{"compound": "ferroelectric LiTaO3", "space_group": "R3c", "system": "(11-20) surface, 7.7 Å film", "method": "DFT-PBEsol", "EA [eV]": 3.97}
{"compound": "tetragonal LaSi2TaO8", "space_group": "I-4m2", "system": "(100) surface, film thickness 10.3 Å", "method": "DFT-HSE06", "calculated bandgap [eV]": 4.59}
{"compound": "monoclinic PdPt2IrSi4", "space_group": "Pm", "system": "Al replacing Si (AlSi) (site 4 of 4), 25% Al doping", "method": "DFT-PBEsol", "density of electronic states g(E) within roughly 0.4 eV on either side of the Fermi level [states/eV per atom]": 0.243}
{"compound": "tetragonal FeLiP", "space_group": "P4/nmm", "system": "Cu replacing Fe (CuFe), 1 out of 8", "method": "DFT-PBEsol", "density of electronic states g(E) within roughly 0.4 eV on either side of the Fermi level [states/eV per atom]": 0.419}